DFT results

According to GGA-PBEsol, O at a vacancy of Pt near Pt on Si's site in PtSi (platinum silicide) (Pnma, #62) (remark: the crystal distorts easily, so it may depend on the cell; may depend on the cell's size) has a displacement of the O atom from the nearest ideal Pt lattice site of 1.27 Å.